LAK on r²SCAN geometries gives an In atom (bonded to 4 O and 1 H; to 5 O without the defect; 2.41 Å from the defect) at an O vacancy holding one H (charge +1; as H on metal; the missing O was bonded to 1 In, 1 Ga and 1 Zn; nearest metals Ga at 1.8 Å, Zn at 2.1 Å, In at 2.4 Å, Zn at 3.0 Å and Ga at 3.5 Å) in amorphous form of InGaZnO₄ (remark: such values missed their lab check, which had only other elements; a learned potential made the glass; includes a lasting rearrangement of the glass) a quadrupole coupling C_Q of ¹¹⁵In of -339 MHz.